## CsPt4Ge4 in I4/m, no. 87
RPBE results
remark: +2.98 eV on another face
difference in adsorption energy (C minus CH3) calculated with the RPBE functional: 3.58 eV